Computed values

NaYSSe(11-20) (R3m, no. 160), 4.0 Å thick film | HISS (remark: doubtful: it includes the strain energy of another functional's geometry) | surface energy per unit area: 0.67 J/m^2
BaRhAg2In4(11-20) (R-3m, no. 166), 4.6 Å thick film | PET-OMat-S (machine-learned potential) | surface energy per unit area: 0.56 J/m^2
Fe3PtPd2(110) (Pmmm, no. 47), 8.7 Å thick film | hybrid DFT (HSE06) (remark: doubtful: it includes the strain energy of another functional's geometry) | surface energy per unit area: 1.61 J/m^2
rhodium(III) oxide(010) (Pbcn, no. 60), 10.3 Å thick film | r²SCAN+SOC (remark: doubtful: it includes the strain energy of another functional's geometry) | surface energy per unit area: 2.04 J/m^2
Ir6Zn5Ge(010) (Cmmm, no. 65), 19.1 Å thick film | r²SCAN+SOC (remark: doubtful: it includes the strain energy of another functional's geometry) | surface energy per unit area: 1.95 J/m^2
Nb5W4Mo (P4/mmm), (101) surface, 9.4 Å film | DFT (r2SCAN) | surface energy per unit area: 3.38 J/m^2
NbPdSi(010) (Pnma, no. 62), 9.4 Å thick film | optB86b-vdW (remark: doubtful: it includes the strain energy of another functional's geometry) | surface energy per unit area: 2.61 J/m^2
RbAuS2 (P4/mbm), (100) surface, 15.3 Å film | r²SCAN+SOC | surface energy per unit area: 0.22 J/m^2